| compound | symmetry | case | functional | remark | V/N [Å3/atom] |
|---|---|---|---|---|---|
| HfAuGa | P-6m2 | +3% biaxial strain parallel to (0001) | PET-OMat-S (machine-learned potential) | doubtful | 18.4 |
| NbMo | Cmmm | -3% biaxial strain in the (001) plane | DFT-PBE | - | 16.3 |